DFT results

PBEsol interface lineup with HSE06 bulk band edges including spin-orbit coupling run on NiSi2-contacted silicon with a type-B interface and a doping level of 3×10²⁰/cm³ finished: n-type SBH = 0.754 eV